DFT results

Task: estimate the r2SCAN on HSE06 geometries result for F_O–Zr_Al in alpha-Al₂O₃ in R-3c (charge -1, spin 1/2, about C1 symmetry, nucleus: Al with 1 F at 1.73 Å and 5 O at 1.88 to 1.98 Å, 3.1 Å from the atom with the most spin) (remark: the isotropic part lacks core polarization).
Answer: a_iso(²⁷Al) 18.3 MHz and ²⁷Al dipolar hyperfine coupling b (A∥ = a_iso + 2b) 3.30 MHz